Simulation summary

According to HSE06 hybrid DFT, zinc-site magnesium (site 2 of 3) in La₂Zn₄Al₃Si in C222 (1 in every 12 substituted) has a substitution energy of 0.5 eV.
At the r2SCAN-L level, nickel-site zinc in ScNi₂Al₃ in P6₃/mmc (1 in every 16 substituted) (remark: doubtful: it includes the strain energy of another functional's geometry) shows a substitution energy of 1.2 eV.
According to PET-OMAD-S+D3(BJ) (machine-learned potential), zinc-site silver in chalcopyrite-type zinc tin phosphide (1 in every 8 substituted) has a substitution energy of 1.3 eV.
According to SevenNet-l3i5 (machine-learned potential), arsenic-site antimony in La₄GeAs₂ in I-42d (1 in every 8 substituted) has a substitution energy of 0.6 eV.
According to GGA-PBEsol, tin-site yttrium in manganese distannide in I4/mcm (1 in every 16 substituted) (remark: doubtful) has a substitution energy of -0.7 eV.
According to PET-OMat-S (machine-learned potential), tellurium-site selenium (next to 1 Cd and 3 Mg) in Mg₃Cd₃S₄Te₂ in P3m1 (1 in every 8 substituted) has a substitution energy of -0.8 eV.
According to DFT-LDA, carbon-site boron in ZnC in P-3m1 (1 in every 18 substituted) (remark: doubtful: it includes the strain energy of another functional's geometry) has a substitution energy of -0.1 eV.
At the rev-vdW-DF2 level, magnesium-site silver in Mg₂Ni₃As in P6₃/mmc (1 in every 12 substituted) (remark: doubtful: it includes the strain energy of another functional's geometry) shows a substitution energy of 0.7 eV.
At the PET-OMat-S (machine-learned potential) level, niobium-site hafnium in TiNbGaC in P-6m2 (1 in every 8 substituted) shows a substitution energy of -0.3 eV.
According to GGA-PBEsol, Na substituting for Sr in SrIrGe2 in C2/c (1 in 8) has a substitution energy of 1.8 eV.
At the HSE06 hybrid DFT level, magnesium-site silver in MgSc₂Au in P4/mmm (1 in every 8 substituted) shows a substitution energy of -0.3 eV.
According to DFT-LDA, tin-site aluminum (site 2 of 2) in SnSi₂Ge₃ in Pmm2 (1 in every 8 substituted) has a substitution energy of 0.0 eV.
At the SevenNet-l3i5 (machine-learned potential) level, silicon-site antimony (site 2 of 3) in SnGe₁₂Si₃ in P3m1 (1 in every 9 substituted) shows a substitution energy of 0.3 eV.
At the HSE06 hybrid DFT level, Bi substituting for Ge (next to 6 Hf and 3 Pd) in HfPdGe in P31m (1 in 9) shows a substitution energy of 1.9 eV.
At the PET-OMAD-S (machine-learned potential) level, hafnium-site cadmium (14-fold site) in Hf₃AlN in Cmcm (1 in every 18 substituted) shows a substitution energy of 2.3 eV.
At the r2SCAN+D3(BJ)+SOC level, silicon-site gallium in V₄SiSb₂ in C2/c (1 in every 4 substituted) (remark: doubtful: it includes the strain energy of another functional's geometry) shows a substitution energy of 1.2 eV.
According to HSE06 hybrid DFT, boron-site zinc in InAl₂BP₄ in Amm2 (1 in every 4 substituted) (remark: doubtful: it includes the strain energy of another functional's geometry) has a substitution energy of -1.3 eV.
According to r2SCAN meta-GGA, scandium-site vanadium in NiAs-type scandium monotelluride in P6₃/mmc (1 in every 24 substituted) has a substitution energy of 1.7 eV.
At the DFT-LDA level, Li substituting for Ag in AgAl6 in R-3m (1 in 4) (remark: doubtful: it includes the strain energy of another functional's geometry) shows a substitution energy of -0.4 eV.
According to r2SCAN+D3(BJ)-ATM, sulfur-site tellurium in Be₂Zn₃SSe₄ in I-4m2 (1 in every 5 substituted) (remark: doubtful: it includes the strain energy of another functional's geometry) has a substitution energy of 1.4 eV.
According to r2SCAN meta-GGA, bismuth-site arsenic in Cs₂LiBi in Cmcm (1 in every 8 substituted) has a substitution energy of 0.0 eV.
At the optB86b-vdW level, iridium-site ruthenium in iridium diphosphide in P2₁/c (1 in every 12 substituted) (remark: doubtful: it includes the strain energy of another functional's geometry) shows a substitution energy of 0.9 eV.
According to HSE06 hybrid DFT, silicon-site antimony (site 3 of 3) in Ti₃Ta₃Si₄ in C2 (1 in every 12 substituted) (remark: doubtful: it includes the strain energy of another functional's geometry) has a substitution energy of 2.1 eV.
At the PET-OMAD-S (machine-learned potential) level, silicon-site tin in LaPdSi in P6₃/mmc (1 in every 8 substituted) shows a substitution energy of 0.1 eV.
At the rev-vdW-DF2 level, tin-site lithium in SnTiNb₂S₈ in C2 (1 in every 4 substituted) (remark: doubtful: it includes the strain energy of another functional's geometry) shows a substitution energy of -1.8 eV.
According to GGA-PBEsol, boron-site gallium in Sc₂Rh₄Cu₂B in I4/mmm (1 in every 4 substituted) has a substitution energy of 2.2 eV.
At the r2SCAN+rVV10 level, tin-site indium in Heusler NbNi₂Sn (1 in every 8 substituted) (remark: doubtful) shows a substitution energy of -0.2 eV.
According to HSE06 hybrid DFT, Au substituting for Ni in Mg2NiO4 in Imma (1 in 8) (remark: doubtful: it includes the strain energy of another functional's geometry) has a substitution energy of 3.0 eV.
At the AM05 level, Nb substituting for In in L12 Pt3In in Pm-3m (1 in 8) (remark: doubtful: it includes the strain energy of another functional's geometry) shows a substitution energy of -1.9 eV.
At the GGA-PBEsol level, Se substituting for O (5-fold site) in Mg6ZrO8 in Fm-3m (1 in 32) shows a substitution energy of 4.7 eV.
According to r2SCAN meta-GGA, gallium-site lead (9-fold site) in SrPt₆Ga₄ in P-6m2 (1 in every 12 substituted) has a substitution energy of 2.4 eV.
At the WC level, sulfur-site oxygen in CZTS in I-42m (1 in every 16 substituted) (remark: doubtful: it includes the strain energy of another functional's geometry) shows a substitution energy of -0.5 eV.